Computed values

With r2SCAN on HSE06 geometries, we obtain for Cr at the Si position (CrSi) in β-silicon nitride (space group P63/m, #176) (charge 0, spin 1, about Cs symmetry, nucleus: N with 2 Si at 1.73 Å and 1 Cr at 1.83 Å, 1.83 Å from the atom with the most spin) a ¹⁴N quadrupole coupling constant e²qQ/h of -1.49 MHz and a N↑ − N↓ in the atom's Voronoi cell of 0.021 electrons. With r2SCAN on HSE06 geometries, we obtain for Cu on Si's site in Si2N2O (space group Cmc21) (charge -2, spin 1/2, about C1 symmetry, nucleus: N with 2 Si at 1.65 Å and 1 Cu at 1.96 Å, 1.96 Å from the atom with the most spin) a ¹⁴N quadrupole coupling constant e²qQ/h of -1.61 MHz and a N↑ − N↓ in the atom's Voronoi cell of 0.079 electrons. With r2SCAN on HSE06 geometries, we obtain for B at the Ga position next to a vacant Ga site (BGa–VGa) in GaN (gallium(III) nitride) (charge -1, spin 1, about C1 symmetry, nucleus: N with 3 Ga at 1.92 to 1.93 Å, 3.63 Å from the atom with the most spin) a ¹⁴N quadrupole coupling constant e²qQ/h of 3.48 MHz and a N↑ − N↓ in the atom's Voronoi cell of 0.772 electrons. With r2SCAN on HSE06 geometries, we obtain for a boron–nitrogen divacancy (VB–VN) in c-boron nitride (charge +1, spin 1/2, about Cs symmetry, nucleus: N with 3 B at 1.47 to 1.50 Å, 2.74 Å from the atom with the most spin, mean of 2 alike) a ¹⁴N quadrupole coupling constant e²qQ/h of -2.06 MHz and a N↑ − N↓ in the atom's Voronoi cell of 0.107 electrons. Calculations on C at the N position (CN) in AlN (aluminum nitride) (charge +2, spin 1/2, about Cs symmetry, nucleus: N with 4 Al at 1.84 to 1.91 Å, 3.16 Å from the atom with the most spin, mean of 2 alike) with PBEsol on HSE06 geometries (remark: this charge is never the stable one; the ground state is unsure; the sign means little, as η is near 1) yield a ¹⁴N quadrupole coupling constant e²qQ/h of -0.37 MHz.